compound & space group & system & theory & remark & result & experiment \\
\hline
zinc blende Al0.75Sc0.25N with In on 8.33% of the cation sites & - & stress-free, one quasi-random Al32Sc12In4N48 cell & r2SCAN+rVV10 & not checked against measurements & lattice parameter a 4.539 Å & - \\
layered hexagonal ZnO alloyed with Mg (16.7% of the cation sublattice), flat layers imposed & - & in-plane lattice fixed to that of wurtzite (0001) at -2% biaxial strain, one Zn$_{40}$Mg$_8$O$_{48}$ special quasirandom structure & r2SCAN meta-GGA & not checked against measurements & lattice parameter a 3.176 Å; lattice constant c 5.208 Å & - \\
sphalerite-type GaN with Zn and Si occupying 25% and 25% of the cation sublattice, respectively & - & relaxed lattice parameters and positions (zero stress), one Ga$_{24}$Zn$_{12}$Si$_{12}$N$_{48}$ SQS, no configurational averaging & DFT (PBEsol) & not checked against measurements & lattice parameter a 4.430 Å & - \\
Pb & Fm-3m & - & RPBE & - & lattice parameter a 5.106 Å & a = 4.94 Å \\